Calculated properties

- clean Si(001) 2×1, reaction SiH2Cl2(g) → SiH2Cl* + Cl* (dissociative adsorption; the two halves go to the two atoms of one dimer) at whichever two nearby dimer atoms give the lowest path (bare Si and bare Si), 2.36 nm² cell: transition-state theory on r²SCAN+rVV10 (remark: this method missed its lab check on barriers) log10 of the rate in s⁻¹ per unoccupied site for gas-phase reactant at 1 Torr crossing the barrier at 400 °C 3.4, log10 of the rate in s⁻¹ per unoccupied site for gas-phase reactant at 1 Torr crossing the barrier at 600 °C 2.9, log10 of the rate in s⁻¹ per unoccupied site for gas-phase reactant at 1 Torr crossing the barrier at 800 °C 2.6, log10 of the rate in s⁻¹ per unoccupied site for gas-phase reactant at 1 Torr crossing the barrier at 1000 °C 2.5, log10[k(400 °C)/s⁻¹], starting from the adsorbed state 11.5, log10[k(600 °C)/s⁻¹], starting from the adsorbed state 11.6